We ran LDA on cubic elemental tantalum (#229) and found that its near-Fermi-level density of states (DOS, window half-width ≈ 0.4 eV) is 1.215 states/eV per atom, its shear modulus (VRH average) is 69.72 GPa, its polycrystalline Young's modulus (Hill) is 190.0 GPa, its elastic constant C$_{11}$ is 317.6 GPa, its elastic constant C$_{12}$ is 187.3 GPa and its elastic constant C$_{44}$ is 72.98 GPa. As measured, it has a shear modulus of 69.3 GPa (300 K, Hill average of single-crystal elastic constants), a Young's modulus of 185 GPa (bcc), a C11 of 260.23 GPa (cubic, single crystal, 298 K), a C12 of 161 GPa (single crystal, 300 K) and a C44 of 81.8 GPa (single crystal, 298 K, adiabatic). We ran RPBE on a neutral S vacancy (VS) (site 2 of 5) in a sheet of S$_5$SeTi$_3$ (supercell of 27 atoms) and found that its near-Fermi-level density of states (DOS, window half-width ≈ 0.4 eV) is 0.352 states/eV per atom. We ran GGA-PBEsol on a neutral H interstitial defect (H$_{i}$) in ε-dititanium nitride (#136) (supercell of 24 atoms) and found that its near-Fermi-level density of states (DOS, window half-width ≈ 0.4 eV) is 0.474 states/eV per atom. When a B dopant on a P site (BP) (next to 2 Mo and 4 Ta) in orthorhombic Mo$_2$P$_4$TaW (#25) (dopant: B, 6.25%) is calculated with GGA-PBEsol, the near-Fermi-level density of states (DOS, window half-width ≈ 0.4 eV) is 0.360 states/eV per atom.